Computed values

Calculations on zinc blende ZnS doped with 33.3% Mg on the cation sites (σ = 0, single SQS configuration, Zn32Mg16S48) with PBEsol (remark: not checked against measurements) yield an energy relative to the wurtzite-type (B4) structure of 0.7 meV per formula unit.